DFT results

* monoclinic SnSiO4 [P2_1]: HSE06@PBE calculated band gap 4.28 eV
* monoclinic Ni2Pd2GeSi3 [Pm], (001) biaxial strain, ε = +0.75%: PBEsol volume 13.6 Å³ per atom
* YAuO2 [P63/mmc], +1.5% biaxial strain in the (0001) plane: MACE-MPA-0 (machine-learned potential) volume 17.4 Å³ per atom
* NaCl-type TmP: PBEsol volume 21.2 Å³ per atom